Computed values

r2SCAN predicts that Cd2MgSe3 (P21, #4) (+0.5% uniaxial strain along [010]) has a volume of 28 Å³ per atom. PBEsol predicts that GeSi5 (Pm, #6) (+3.6% shear strain between [010] and [001]) has a mean distance to the nearest neighbour of 2.353 Å, a shortest distance from Ge to its first shell of neighbours of 2.376 Å and a longest distance from Ge to its first shell of neighbours of 2.398 Å. HSE03 predicts that ordered CdSe0.5Te0.5 (R3m, #160) has a calculated band gap of 0.9 eV. r2SCAN predicts that a sheet of HfSTe (+2.4% biaxial strain in its plane) has a calculated band gap of 0.6 eV.